{"compound": "N substitutional at the Se site of freestanding single-layer 1T-PtSe2", "method": "HSE06", "remark": "such values missed their lab check", "trap level E_t − E_v (-1/0) [eV]": 1.85, "trap depth E_c − E_t (-1/0) [eV]": 0.12, "position of the 0/-1 defect transition level relative to E_vac [eV]": -4.28}
{"compound": "anion fragmentation (TiCl3(NC4H8)⁻ → TiCl3 + NC4H8⁻, gas phase)", "system": "ligand: pyrrolidino", "method": "ωB97M-V//ωB97X-D3(BJ)", "remark": "not checked against measurements", "energy of dissociation at 0 K [eV]": 4.69}
{"compound": "zinc-blende AlAs", "space_group": "No. 216", "system": "Fe(i) center, neutral, 2 unpaired electrons", "method": "r2SCAN + T-matrix and Boltzmann transport", "remark": "this method missed its lab check; leaves out scattering by the defect's spin or reorientation", "κ_lat(300 K) at a defect concentration of 1×10¹⁷ cm⁻³ [W m⁻¹ K⁻¹]": 100, "κ_ph (T = 300 K, n_def = 1 × 10¹⁸ cm⁻³) [W m⁻¹ K⁻¹]": 99.0, "phonon thermal conductivity at 300 K and a defect density of 1 × 10¹⁹ cm⁻³ [W m⁻¹ K⁻¹]": 87.9, "κ_L at 300 K with 1 × 10²⁰ defects/cm³ [W m⁻¹ K⁻¹]": 50.4, "lattice thermal conductivity at 300 K for a defect concentration of 1 × 10²¹ cm⁻³ [W m⁻¹ K⁻¹]": 19.1}
{"compound": "the first transition state in the aqueous cleavage of the Si-O bond of Si(C2H5)(OH)2-OSiH3 (a cluster model of a low-k film or a silane's monolayer) by water", "system": "3 further explicit waters, in pure water, associative path; at this point: Si-O forms and 2 H transfers", "method": "B3LYP-D4/C-PCM", "d(Si–O) for the bond to the leaving group [Å]": 1.773, "imaginary frequency (absolute value) [cm-1]": 700, "length of the forming Si–O bond [Å]": 1.849, "forming bond–leaving group bond angle [deg]": 173}
{"compound": "H/Si(111) at a coverage of one H on every top-layer Si atom", "system": "etch step (*Si)GeHCl2 + H2O(g) → *SiH + GeHCl2(OH)(g) (H2O breaking the last Ge-Si back bond), 1.15 nm² cell", "method": "transition-state theory on rev-vdW-DF2//r2SCAN+rVV10", "remark": "r2SCAN+rVV10 missed its lab check on barriers", "decadic logarithm of the barrier-crossing frequency per vacant site in s⁻¹ from the gas at 1 Torr and 25 °C": -26.4, "decadic logarithm of the barrier-crossing frequency per vacant site in s⁻¹ from the gas at 1 Torr and 250 °C": -14.1, "decadic logarithm of the barrier-crossing frequency per vacant site in s⁻¹ from the gas at 1 Torr and 600 °C": -7.5, "log10 k (k in s⁻¹, reaction from the adsorbed state, 25 °C)": -21.0, "log10 k (k in s⁻¹, reaction from the adsorbed state, 250 °C)": -7.5}
{"compound": "I⁻ + WI5⁺ ion-pair channel of gas-phase WI6 under electron impact", "method": "r2SCAN-D4//ωB97X-D3(BJ)", "remark": "not checked against measurements; a ground state's spin is unsure; the neutral has a lower form", "thermochemical reaction threshold ΔE(0 K) [eV]": 5.58}
{"compound": "clean CoSi2(111) surface with Si-Co-Si trilayer termination", "system": "MoO2Cl2 adsorbed, 1.10 nm² cell", "method": "transition-state theory on rev-vdW-DF2//r2SCAN+rVV10", "remark": "not checked against measurements; the adsorbed molecule has a nearly broken bond", "k_B T² d ln k_des/dT for molecular desorption at 250 °C [eV]": 2.65, "log10 of the first-order rate constant for molecular desorption in s⁻¹ at 150 °C": -12.7, "log10 of the first-order rate constant for molecular desorption in s⁻¹ at 250 °C": -6.7, "log10 of the first-order rate constant for molecular desorption in s⁻¹ at 350 °C": -2.6, "log10 of the first-order rate constant for molecular desorption in s⁻¹ at 450 °C": 0.4}
{"compound": "C at the [1-210](10-11) STGB in hcp Ru (tilt axis [1-210], boundary plane (10-11))", "system": "one solute atom per 0.66 nm²", "method": "r²SCAN", "remark": "this method missed its lab check", "segregation energy at the most stable site, relative to an interstitial site in bulk Ru (negative = favorable segregation) [eV]": -0.45}
{"compound": "D022 HfGa3", "method": "PBEsol", "remark": "not checked against measurements", "square of the intraband plasma energy along the a axis [eV²]": 30.8, "square of the intraband plasma energy along the c axis [eV²]": 25.3}
{"compound": "Fe3C-type Pd3Si", "system": "r2SCAN structure, axes c < a < b", "method": "PBEsol + Boltzmann transport with a constant mean free path", "remark": "the same calculation in r2SCAN missed its lab check", "effective carrier density derived from the magnitude of the averaged Hall coefficient at 295 K [×10²² cm⁻³]": 3.93, "Hall mobility per nm of mean free path at 295 K [cm²/(V s)]": 0.515}
{"compound": "bare AlN(10-10) surface", "system": "surface Al atom (bonded to 3 N, and to Cl of the adsorbate; 0.1 Å above the adsorbate-free surface's top heavy atom) beside reacted BCl3 (split into BCl2 (on Al and N) and Cl (on Al)), coverage 1.08 per nm²", "method": "HSE06 ΔSCF on r2SCAN+rVV10 geometries", "remark": "its lab check passed, but had no case like this; other products may be lower", "Al 2p3/2 core-level shift with respect to the substrate line [eV]": 0.18}
{"compound": "0.5 ML O(3-fold hollow)/Mo(110)-(2×1)", "system": "N atom (in C9H17HfN2; bonded to 2 C and Hf) of reacted HfCp(NMe2)3 (split into C9H17HfN2 (on Mo and O) and C2H6N (on Mo)), coverage 0.89 per nm²", "method": "PBEsol ΔSCF on r2SCAN+rVV10 geometries", "remark": "not checked against measurements; other products may be lower; the hole is probably overscreened in this small cell", "N 1s core-level shift relative to N bonded to 2 C and Hf in gas-phase HfCp(NMe2)3, with the work function of the adsorbate-free surface added [eV]": 0.07}